First-principles data

Pb5SrTe6 (#12) (under biaxial strain of -1.5% in the (001) plane) was studied in DFT-HSE06, where its calculated bandgap energy equals 1.50 eV. CeCoSb2 (#129) (under biaxial strain of +1.6% in the (110) plane) was studied in DFT-r2SCAN, where its calculated bandgap energy equals 0.00 eV. As2In3Sb (#71) (under biaxial strain of +3% in the (001) plane) was studied in HISS, where its calculated bandgap energy equals 0.00 eV. Within DFT (LDA), B4Mn (#71) (magnetic moments in a 120° spiral) is found to have a calculated bandgap energy of 0.00 eV. Ni8As2P (C2/m) (+1.6% biaxial strain in the (001) plane) was studied in SOGGA, where its calculated bandgap energy equals 0.00 eV. Within LAK, AlO (#44) is found to have a calculated bandgap energy of 2.79 eV. Within DFT-r2SCAN, S2Sc (#12) is found to have a calculated bandgap energy of 1.69 eV. Cu4Pt3 (#160) (using the Ni3Cu4 cell parameters) was studied in DFT-r2SCAN, where its calculated bandgap energy equals 0.00 eV. Within DFT-HSE06, α-SeSn (#62) ([100]–[010] shear strain: +1.2%) is found to have a calculated bandgap energy of 1.11 eV. Measurements on unstrained SeSn (Pnma) find a band gap of 0.86 eV (300 K, indirect). AgAlCo2 (#123) was studied in DFT-HSE06 (remark: doubtful: it relaxed to a cell whose proportions differ from the given one's by over 8%), where its calculated bandgap energy equals 0.00 eV. Within DFT-HSE06, BaLaNO (#160) (under biaxial strain of -2.4% in the (0001) plane) is found to have a calculated bandgap energy of 1.76 eV. Within DFT-r2SCAN, Be2CdMgTe4 (#156) is found to have a calculated bandgap energy of 2.04 eV. Within sX-LDA, B6Y (#221) is found to have a calculated bandgap energy of 0.00 eV. Within LAK, AlGaMg6Pd2 (#25) (+1% axial strain along [010] at fixed cross-section) is found to have a calculated bandgap energy of 0.00 eV. 3R graphite (C) (ε_[0001] = -1%, uniaxial) was studied in rev-vdW-DF2 (remark: doubtful: so small a gap may close between the k-points), where its calculated bandgap energy equals 0.02 eV. In experiments on unstrained C (diamond, Fd-3m), the band gap is 5.5 eV (bulk). Within DFT (LDA), BaLaPt (#129) is found to have a calculated bandgap energy of 0.00 eV. NbO5Ta (#6) was studied in GW (G₀W₀@PBE), where its calculated bandgap energy equals 2.97 eV. Ge2Se3 (#62) (using the Ge2S3 cell parameters) was studied in rev-vdW-DF2, where its calculated bandgap energy equals 0.00 eV. Experiment gives unstrained Ge2Se3 (amorphous) an optical gap of 1.8 eV. La2Pd3Sb4Zn (#115) (using the La2Ni3ZnSb4 cell parameters) was studied in PBEsol+DMFT, where its calculated bandgap energy equals 0.00 eV. wurtz-stannite Cu2MgSe4Si (under biaxial strain of +3% in the (010) plane) was studied in DFT-r2SCAN, where its calculated bandgap energy equals 1.15 eV. Within DFT-HSE06, Ti3Hf3C4 (P3m1) is found to have a calculated bandgap energy of 0.00 eV. PtTi2Zr (#40) was studied in DFT-HSE06, where its calculated bandgap energy equals 0.00 eV. Within TM, Au2Mg3Zn (#65) (ε_[010] = -3%, uniaxial) is found to have a calculated bandgap energy of 0.00 eV. BiGa2O8Sb (#71) (using the In2BiSbO8 cell parameters) was studied in revTPSS, where its calculated bandgap energy equals 0.00 eV.